## the gas-phase abstraction SiH2I2 + F → SiHI2 + HF
PBE0-D3(BJ)//ωB97X-D3(BJ) results
enthalpy of reaction at 298 K: -204.6 kJ mol⁻¹

## gas-phase oxygen transfer Cu(hfac) + N2O → CuO(hfac) + N2, hfac: hexafluoroacetylacetonate
PW6B95-D3(BJ)//ωB97X-D3(BJ) results
remark: the same calculation in ωB97M-V missed its lab check on transition metals' reaction enthalpies
enthalpy of reaction at 298 K: -22.3 kJ mol⁻¹

## the gas-phase oxidative addition Ru(CO)4 + H2S → RuH(SH)(CO)4
PW6B95-D3(BJ)//ωB97X-D3(BJ) results
remark: the same calculation in ωB97M-V missed its lab check on transition metals' reaction enthalpies
enthalpy of reaction at 298 K: -103.8 kJ mol⁻¹

## gas-phase formation of Mo(C₂H₅)Cl₃ and Al(C₂H₅)₂Cl from MoCl₄ and Al(C₂H₅)₃ via ligand exchange
CCSD(T)//ωB97X-D3(BJ) results
remark: not checked against measurements
enthalpy of reaction at 298 K: -84.3 kJ mol⁻¹

## the gas-phase ligand exchange RhF6 + SiCl4 → RhClF5 + SiCl3F
PW6B95-D3(BJ)//ωB97X-D3(BJ) results
remark: not checked against measurements
enthalpy of reaction at 298 K: -98.1 kJ mol⁻¹

## the gas-phase ligand exchange NbBr5 + SiH2I2 → NbBr4I + SiH2BrI
CCSD(T)//ωB97X-D3(BJ) results
remark: not checked against measurements
enthalpy of reaction at 298 K: -6.4 kJ mol⁻¹

## gas-phase formation of SiH(CH₂CH₃)₂(CH₃) and Zn(C₂H₅)(CH₃) from SiH(CH₂CH₃)(CH₃)₂ and Zn(C₂H₅)₂ via ligand exchange
ωB97M-V//ωB97X-D3(BJ) results
remark: not checked against measurements
enthalpy of reaction at 298 K: -10.7 kJ mol⁻¹
Gibbs free energy change for the reaction at 100 °C and 1 bar: -10.4 kJ mol⁻¹
Gibbs free energy change for the reaction at 200 °C and 1 bar: -10.3 kJ mol⁻¹
Gibbs free energy change for the reaction at 300 °C and 1 bar: -10.1 kJ mol⁻¹
Gibbs free energy change for the reaction at 400 °C and 1 bar: -9.9 kJ mol⁻¹

## the gas-phase protolysis Ru(Me-amd)2(CO)2 + (CH3)2NNH2 → Ru(CH3N(CH3)NH)(Me-amd)(CO)2 + HMe-amd, HMe-amd: N,N'-dimethylacetamidine, Me-amd: N,N'-dimethylacetamidinate
PW6B95-D3(BJ)//ωB97X-D3(BJ) results
remark: the same calculation in ωB97M-V missed its lab check on transition metals' reaction enthalpies
enthalpy of reaction at 298 K: 50.0 kJ mol⁻¹

## the gas-phase ligand exchange W(CH3)6 + AlH3 → WH(CH3)5 + AlH2(CH3)
ωB97M-V//ωB97X-D3(BJ) results
remark: not checked against measurements
enthalpy of reaction at 298 K: -47.1 kJ mol⁻¹
Gibbs free energy change for the reaction at 100 °C and 1 bar: -62.8 kJ mol⁻¹
Gibbs free energy change for the reaction at 200 °C and 1 bar: -66.5 kJ mol⁻¹
Gibbs free energy change for the reaction at 300 °C and 1 bar: -70.1 kJ mol⁻¹
Gibbs free energy change for the reaction at 400 °C and 1 bar: -73.6 kJ mol⁻¹

## gas-phase oxidative addition Cu(hfac) + H2O → CuH(hfac)(OH), hfac: hexafluoroacetylacetonate
ωB97M-V//ωB97X-D3(BJ) results
remark: this method missed its lab check on transition metals' reaction enthalpies; a species has a lower, rearranged form
enthalpy of reaction at 298 K: 122.9 kJ mol⁻¹
Gibbs free energy change for the reaction at 100 °C and 1 bar: 177.7 kJ mol⁻¹
Gibbs free energy change for the reaction at 200 °C and 1 bar: 192.5 kJ mol⁻¹
Gibbs free energy change for the reaction at 300 °C and 1 bar: 207.0 kJ mol⁻¹
Gibbs free energy change for the reaction at 400 °C and 1 bar: 221.3 kJ mol⁻¹

## the gas-phase protolysis Sn(CH3)4 + PH3 → Sn(CH3)3(PH2) + CH4
CCSD(T)//ωB97X-D3(BJ) results
enthalpy of reaction at 298 K: -54.9 kJ mol⁻¹

## AlH(CH₃)₂ + PH₃ → Al(CH₃)₂(PH₂) + H₂ (gas-phase protonolysis)
PW6B95-D3(BJ)//ωB97X-D3(BJ) results
enthalpy of reaction at 298 K: -38.6 kJ mol⁻¹

## the gas-phase ligand exchange Hf(CH3)I3 + Al(CH3)3 → Hf(CH3)2I2 + Al(CH3)2I
r²SCAN-D4//ωB97X-D3(BJ) results
remark: not checked against measurements
enthalpy of reaction at 298 K: 20.4 kJ mol⁻¹

## the gas-phase ligand exchange Co(acac)2 + BCl3 → Co(acac)Cl + BCl2OC(CH3)(CHC(CH3)(O)), acac: acetylacetonate
r²SCAN-D4//ωB97X-D3(BJ) results
remark: not checked against measurements
enthalpy of reaction at 298 K: -56.7 kJ mol⁻¹

## the gas-phase ligand exchange IrF6 + Al(N(CH3)2)3 → Ir(N(CH3)2)F5 + Al(N(CH3)2)2F
PW6B95-D3(BJ)//ωB97X-D3(BJ) results
remark: not checked against measurements; spin-contaminated; strong spin-orbit coupling is left out
enthalpy of reaction at 298 K: -289.1 kJ mol⁻¹

## gas-phase protolysis MoHCp(CO)3 + HCOOH → MoH(HCOO)(CO)3 + CpH
PBE0-D3(BJ)//ωB97X-D3(BJ) (ωB97X-V for some structures) results
remark: the same calculation in ωB97M-V missed its lab check on transition metals' reaction enthalpies
enthalpy of reaction at 298 K: 130.8 kJ mol⁻¹

## gas-phase abstraction TaH3Cp2 + CH3 → TaH2Cp2 + CH4
ωB97M-V//ωB97X-D3(BJ) results
remark: this method missed its lab check on transition metals' reaction enthalpies; strong spin-orbit coupling is left out
enthalpy of reaction at 298 K: -179.7 kJ mol⁻¹
Gibbs free energy change for the reaction at 100 °C and 1 bar: -179.0 kJ mol⁻¹
Gibbs free energy change for the reaction at 200 °C and 1 bar: -178.4 kJ mol⁻¹
Gibbs free energy change for the reaction at 300 °C and 1 bar: -177.6 kJ mol⁻¹
Gibbs free energy change for the reaction at 400 °C and 1 bar: -176.6 kJ mol⁻¹

## gas-phase formation of WH₄Br and SiH₃Br from WH₃Br₂ and SiH₄ via ligand exchange
PBE0-D3(BJ)//ωB97X-D3(BJ) results
remark: not checked against measurements; strong spin-orbit coupling is left out
enthalpy of reaction at 298 K: 74.9 kJ mol⁻¹

## the gas-phase protolysis Ta(CH3)Cl2I2 + HI → TaCl2I3 + CH4
PW6B95-D3(BJ)//ωB97X-D3(BJ) results
remark: the same calculation in ωB97M-V missed its lab check on transition metals' reaction enthalpies
enthalpy of reaction at 298 K: -133.5 kJ mol⁻¹

## BCl₃ + PH₃ → BCl₂PH₂ + HCl (gas-phase protonolysis)
PBE0-D3(BJ)//ωB97X-D3(BJ) results
enthalpy of reaction at 298 K: 54.5 kJ mol⁻¹

## the gas-phase reaction Ru(cymene) + C6H5OH → RuH(OC6H5)(cymene), second reactant: a molecular model of a phenolic hydroxyl; surface modeled: an oxidised carbon mask, or a resist; cymene: p-cymene
PBE0-D3(BJ)//ωB97X-D3(BJ) (ωB97X-V for some structures) results
remark: not checked against measurements; the new group bends back onto the metal, which a surface may not allow
enthalpy of reaction at 298 K: -200.0 kJ mol⁻¹

## gas-phase reaction CoCp2 + Si(OH)3(Si(OH)3) → Co(Si(OH)3)Cp + Si(OH)3(cyclo[CHCHCHCHCH]), second reactant: a molecular model of an oxygen vacancy, which is an Si-Si bond; surface modeled: silica
PBE0-D3(BJ)//ωB97X-D3(BJ) results
remark: not checked against measurements; a ground state's spin is unsure
enthalpy of reaction at 298 K: 103.4 kJ mol⁻¹

## gas-phase formation of Ta(CH₃)₂F₃ and Al(CH₃)₂F from Ta(CH₃)F₄ and Al(CH₃)₃ via ligand exchange
PBE0-D3(BJ)//ωB97X-D3(BJ) results
remark: not checked against measurements
enthalpy of reaction at 298 K: -19.9 kJ mol⁻¹

## gas-phase reaction of InF₃ with CH₃C(O)OH to form In(CH₃C(O)O)F₂ by proton transfer and HF elimination
CCSD(T)//ωB97X-D3(BJ) results
enthalpy of reaction at 298 K: -81.6 kJ mol⁻¹